intermetallic Ti6CuZn in P4/mmm, neutral copper on the zinc site, 32-atom cell, from the pure elements
functional: HSE06
remark: doubtful: it includes the strain energy of another functional's geometry
defect formation energy: 0.60 eV

Sc6In2N (scandium indium nitride) in Fm-3m, (111) face, 5.1 Å film
functional: r2SCAN
electron work function: 4.01 eV